Simulation summary

r2SCAN predicts that Cs2Au3Tl (Pmma) has a Tl 6p electron count per atom (filled states) of 2.1 and a mean energy of the filled thallium 6p states measured from the Fermi level of -1.98 eV.